We ran r²SCAN+rVV10 on SrAg2SnS4 in I222 and found that its V/N is 23.5 A^3/atom.
We ran r2SCAN on Rh7 Ru1 in Fm-3m, no. 225 and found that its V/N is 13.7 A^3/atom.